Computed values

We ran DFT (r2SCAN) on the (301) surface of CaGdTiTaO7 [Imma] and found that its surface energy is 1.4 J/m2.

We ran r2SCAN+rVV10 on monoclinic MgNa2S4Si [Pc] and found that its energy of formation is -1.3 eV/atom.